Computed values

formula & case & method & remark & thermodynamic threshold (T = 0 K) [eV] \\
\hline
gas-phase reaction of Ti(SH) with a free electron to produce Ti and the SH⁻ anion & - & PBE0-D3(BJ)//ωB97X-D3(BJ) & not checked against measurements; a ground state's spin is unsure & 1.31 \\
electron-impact ion-pair formation from gas-phase GeH2(OH)2 yielding GeH2(OH)⁺ and OH⁻ & - & CCSD(T)//ωB97X-D3(BJ) & not checked against measurements & 10.24 \\
gas-phase dipolar dissociation e⁻ + Ru(CO)3(NH3) → Ru(CO)3⁻ + NH3⁺ + e⁻ & - & PBE0-D3(BJ)//ωB97X-D3(BJ) & not checked against measurements & 9.66 \\
gas-phase reaction e + SF4Cl → SF4 + Cl⁺ + 2e & - & CCSD(T)//ωB97X-D3(BJ) & not checked against measurements & 13.01 \\
the gas-phase dissociative electron attachment e⁻ + ReF5 → ReF4 + F⁻ & - & PBE0-D3(BJ)//ωB97X-D3(BJ) & not checked against measurements & 0.76 \\
gas-phase ion-pair formation e⁻ + AlMe2Ph → AlMe2⁺ + Ph⁻ + e⁻ & - & B2GP-PLYP-D3(BJ)//ωB97X-D3(BJ) & not checked against measurements & 9.10 \\
dissociative electron ionisation of an isolated COS molecule into CO⁺, atomic sulfur and 2 outgoing electrons & - & PBE0-D3(BJ)//ωB97X-D3(BJ) & not checked against measurements & 17.47 \\
gas-phase ion-pair formation e⁻ + SnCl3(OPh) → SnCl3⁻ + OPh⁺ + e⁻ & - & r²SCAN-D4//ωB97X-D3(BJ) & not checked against measurements & 6.89 \\
gas-phase dipolar dissociation e⁻ + RuCl3(NH2) → RuCl3⁻ + NH2⁺ + e⁻ & - & B2GP-PLYP-D3(BJ)//ωB97X-D3(BJ) & not checked against measurements & 10.10 \\
the gas-phase dissociative electron attachment e⁻ + SnCl4(PMe3) → SnCl3(PMe3)⁻ + Cl & - & r²SCAN-D4//ωB97X-D3(BJ) & not checked against measurements & 0.16 \\
dissociative ionization of gaseous HfBr by electron impact to form Hf⁺ + Br + 2 e⁻ & - & r²SCAN-D4//ωB97X-D3(BJ) & not checked against measurements; includes a large, rough spin-orbit shift; an atom's spin-orbit lowering may be too small & 10.97 \\
gas-phase dissociative ionization e⁻ + SbMe2(NCO) → SbMe2⁺ + NCO + 2 e⁻ & - & B2GP-PLYP-D3(BJ)//ωB97X-D3(BJ) & not checked against measurements & 11.11 \\
dissociative electron ionisation of an isolated TaClBr2 molecule into TaClBr⁺, atomic bromine and 2 outgoing electrons & - & B2GP-PLYP-D3(BJ)//ωB97X-D3(BJ) & not checked against measurements; a ground state's spin is unsure & 11.74 \\
reaction GeHBr(g) + e⁻ → GeBr⁻(g) + H(g) & - & B2GP-PLYP-D3(BJ)//ωB97X-D3(BJ) & not checked against measurements & 1.36 \\
the gas-phase dissociative ionization e⁻ + BCl3(NCMe) → BCl3⁺ + MeCN + 2 e⁻ & NCMe: acetonitrile & B2GP-PLYP-D3(BJ)//ωB97X-D3(BJ) & not checked against measurements & 11.73 \\
gas-phase ion-pair formation e⁻ + BEtCl → BEt⁺ (rearranged) + Cl⁻ + e⁻ & - & CCSD(T)//ωB97X-D3(BJ) & not checked against measurements & 9.10 \\